Formula; Space group; Functional; States at the Fermi level [per eV per atom]
Zr₆RhPt; I4/mmm; DFT (r2SCAN); 0.77